First-principles data

When the etch step (*O)3Si(SH) + HF(g) + H2O(g) → (*O)3SiF + H2O(g) + H2S(g) (HF replacing SH, with H2O as the proton's relay) on single-silanol-terminated (101) surface of α-cristobalite SiO2 with a hydroxyl density of 4.9 nm⁻² (1.63 nm² cell) is calculated with HSE06-D3(BJ)//r2SCAN+rVV10 with a ωB97M-V cluster correction (remark: not checked against measurements), the co-adsorption energy of both molecules before reaction (negative if bound) is -1.18 eV, the reaction energy (from the separated reactants to the separated products) is -0.74 eV, the reaction energy (from the separated reactants to the adsorbed products, before desorption) is -1.65 eV and the desorption energy of both gaseous products is 0.91 eV.